1. the reaction Rh(CH2CHCHCH)* → Rh* + CH2CHCHCH* on Rh(111): rev-vdW-DF2 breaking Rh-C bond distance at the TS 2.73 Å, imaginary frequency of the transition state (magnitude, rigid slab) 130 cm⁻¹, Bader charge on the adsorbate in the transition state (net) -0.25 e, ZPVE correction to the forward barrier height -0.03 eV